DFT results

## ZrSi₂(010) (Cmcm) on ZnGeAs₂(100) (I4̄2d)
r2SCAN+rVV10 with HSE06 band edges results
remark: this method failed a lab check: a barrier's change between two metals on one substrate
n-type Schottky barrier height: 0.707 eV
p-type Schottky barrier height: 0.314 eV

## R3m InSe(0001) on Fm-3m GeTe(100), fit 2
r2SCAN+rVV10 with HSE06 band edges results
barrier height for holes going from InSe to GeTe: -1.33 eV
barrier height for electrons going from GeTe to InSe: -0.484 eV

## Im-3m Na(100) on Fm-3m LaN(100)
r2SCAN+rVV10 results
remark: this method failed a lab check: work of separation
interface separation energy: 0.463 J/m^2

## Pm-3m NbRh3(100) on C2/m As2Te3(001)
r2SCAN+rVV10 results
minimum atom–atom distance between film and substrate: 2.35 Å
dipole-induced potential shift at the interface: 0.489 eV